Computed values

Q: What does HSE06 give for tetragonal CaCu₂Si₂ (No. 139) (cell and coordinates from the r²SCAN meta-GGA)?
A: The ballistic conductance per area (across the (001) plane) is 0.672 ×10¹⁵ S/m², the ballistic conductance per area (across the (100) plane) is 0.559 ×10¹⁵ S/m², the ballistic conductance per area (across the (110) plane) is 0.554 ×10¹⁵ S/m², the ballistic conductance per area (across the (101) plane) is 0.586 ×10¹⁵ S/m² and the ballistic conductance per area (across the (111) plane) is 0.568 ×10¹⁵ S/m².

Task: estimate the r²SCAN result for orthorhombic ZrNbP (No. 62) (r2SCAN-relaxed structure, b < a < c).
Answer: ballistic conductance per area (across the (111) plane) 0.369 ×10¹⁵ S/m²